First-principles data

Sc6ZrSn (space group P4/mmm, No. 123) by r²SCAN -> optical dielectric constant (real part, 633 nm) -3.8, Im(ε) at 633 nm 18